Computed values

Q: What does RPBE-D3//r²SCAN+rVV10 give for TaCl5 adsorbed on bare rutile TiO2(110) (coverage 0.87 per nm², intact) (remark: not checked against measurements; depends on the slab's thickness; at best metastable, as a reacted form is lower in r2SCAN+rVV10)?
A: The adsorption energy, defined as E(adsorbate/surface) − E(surface) − E(free adsorbate) is -0.72 eV.

Q: What does ωB97M-V//r²SCAN+rVV10 give for OH on monoclinic ZrO₂(001) after fluorination to 7.5 bridging F per square nanometre (coverage 0.93 per nm², intact) (remark: not checked against measurements)?
A: The adsorption energy, defined as E(adsorbate/surface) − E(surface) − E(free adsorbate) is -0.97 eV.

Task: estimate the r²SCAN+rVV10 result for MeOH adsorbed on GaN(10-10), with one OH on each top Ga and one H on each top N (coverage 1.01 per nm², intact) (remark: not checked against measurements).
Answer: adsorption energy, defined as E(adsorbate/surface) − E(surface) − E(free adsorbate) -0.76 eV

Q: What does ωB97M-V//r²SCAN+rVV10 give for H2O2 adsorbed on bare bixbyite In2O3(111) (coverage 0.56 per nm², intact) (remark: at best metastable, as a reacted form is lower in r2SCAN+rVV10)?
A: The adsorption energy, defined as E(adsorbate/surface) − E(surface) − E(free adsorbate) is -1.20 eV.